Simulation summary

[r²SCAN+rVV10] orthorhombic BaAu2SiSe4 (space group I222): volumetric mass density = 6.74 g cm⁻³, energy relative to competing phases = 26 meV per atom, cohesive energy of the solid = 4.03 eV atom⁻¹
[r²SCAN] rhombohedral iron cobalt germanide Fe3CoGe4 (space group R3): volumetric mass density = 8.47 g cm⁻³, energy relative to competing phases = 161 meV per atom, cohesive energy of the solid = 4.20 eV atom⁻¹, DOS at EF = 0.38 per eV per atom
[r²SCAN] cubic Co-Pt compound Co12Pt17 (space group I-43m): volumetric mass density = 16.78 g cm⁻³, energy relative to competing phases = 69 meV per atom, cohesive energy of the solid = 5.36 eV atom⁻¹, DOS at EF = 0.71 per eV per atom
[r²SCAN] rhombohedral yttrium scandium zirconium nitride YSc2Zr2N5 (space group R-3m): volumetric mass density = 5.83 g cm⁻³, energy relative to competing phases = 44 meV per atom, DOS at EF = 0.19 per eV per atom
[r²SCAN] GaAlI4 (space group P212121): volumetric mass density = 3.81 g cm⁻³, cohesive energy of the solid = 2.56 eV atom⁻¹
[PBEsol] tetragonal hafnium aluminum arsenide HfAlAs (space group P4/nmm): volumetric mass density = 8.55 g cm⁻³, energy relative to competing phases = 179 meV per atom, DOS at EF = 0.49 per eV per atom
[r²SCAN] PrH2 (space group Fm-3m): volumetric mass density = 5.53 g cm⁻³, energy relative to competing phases = -22 meV per atom, DOS at EF = 0.26 per eV per atom; vs experiment: density 5.65 g/cm³
[r²SCAN] monoclinic magnesium hafnium zirconium nitride Mg2HfZr3N6 (space group C2/m): volumetric mass density = 7.02 g cm⁻³, energy relative to competing phases = 45 meV per atom, cohesive energy of the solid = 6.36 eV atom⁻¹, DOS at EF = 0.22 per eV per atom
[r²SCAN] rhombohedral BaLaScTiO6 (space group R3): volumetric mass density = 5.91 g cm⁻³, energy relative to competing phases = 17 meV per atom, cohesive energy of the solid = 6.78 eV atom⁻¹
[r²SCAN+rVV10] monoclinic ZrSeS2 (space group P2_1/m): volumetric mass density = 4.49 g cm⁻³, energy relative to competing phases = -4 meV per atom, cohesive energy of the solid = 5.10 eV atom⁻¹
[r²SCAN] orthorhombic Re-Os-Ir compound Re2OsIr (space group Pmm2): volumetric mass density = 21.92 g cm⁻³, energy relative to competing phases = -4 meV per atom, cohesive energy of the solid = 7.80 eV atom⁻¹, DOS at EF = 0.47 per eV per atom
[rev-vdW-DF2] rhombohedral InAs2Se2 (space group R-3m): volumetric mass density = 6.07 g cm⁻³, energy relative to competing phases = 56 meV per atom, DOS at EF = 0.46 per eV per atom
[r²SCAN] LiScTiB6 (space group P6mm): volumetric mass density = 3.29 g cm⁻³, energy relative to competing phases = 104 meV per atom, cohesive energy of the solid = 5.93 eV atom⁻¹, DOS at EF = 0.28 per eV per atom
[r²SCAN] monoclinic MoGeAs (space group Cm): volumetric mass density = 7.99 g cm⁻³, energy relative to competing phases = 40 meV per atom, cohesive energy of the solid = 4.30 eV atom⁻¹, DOS at EF = 0.09 per eV per atom
[r²SCAN] rhombohedral Na2NiBeGa4As3 (space group R3m): volumetric mass density = 4.90 g cm⁻³, energy relative to competing phases = 27 meV per atom, cohesive energy of the solid = 3.21 eV atom⁻¹, DOS at EF = 0.08 per eV per atom
[r²SCAN] Tl2Si2O7 (space group C2/m): volumetric mass density = 6.80 g cm⁻³, energy relative to competing phases = 17 meV per atom, cohesive energy of the solid = 5.02 eV atom⁻¹
[r²SCAN] rhombohedral BaLaMgAuO6 (space group R3): volumetric mass density = 7.59 g cm⁻³, energy relative to competing phases = 72 meV per atom, cohesive energy of the solid = 5.02 eV atom⁻¹
[r²SCAN+U] monoclinic cesium potassium nickel oxide Cs4KNiO4 (space group P2_1/c): volumetric mass density = 4.45 g cm⁻³, energy relative to competing phases = 16 meV per atom
[r²SCAN+rVV10] CrTeSe (space group P3m1): volumetric mass density = 6.13 g cm⁻³, energy relative to competing phases = 76 meV per atom, cohesive energy of the solid = 3.48 eV atom⁻¹, DOS at EF = 0.43 per eV per atom
[r²SCAN+U] rhombohedral LiYVWO6 (space group R3): volumetric mass density = 6.22 g cm⁻³, energy relative to competing phases = 102 meV per atom
[r²SCAN+rVV10] K4Hf2(O2)F10 (space group C2/m): volumetric mass density = 3.86 g cm⁻³, energy relative to competing phases = 148 meV per atom, cohesive energy of the solid = 5.09 eV atom⁻¹
[r²SCAN] cubic yttrium indium sulfide Y4InS3 (space group Pm-3m): volumetric mass density = 5.00 g cm⁻³, energy relative to competing phases = 75 meV per atom, cohesive energy of the solid = 5.25 eV atom⁻¹, DOS at EF = 0.26 per eV per atom
[r²SCAN] tetragonal Sc-Ti-Ru-Rh compound ScTiRuRh (space group P4mm): volumetric mass density = 7.96 g cm⁻³, cohesive energy of the solid = 5.98 eV atom⁻¹, DOS at EF = 0.25 per eV per atom
[r²SCAN] tetragonal ZnBeSi2N4 (space group I-4): volumetric mass density = 4.17 g cm⁻³, energy relative to competing phases = 51 meV per atom, cohesive energy of the solid = 5.34 eV atom⁻¹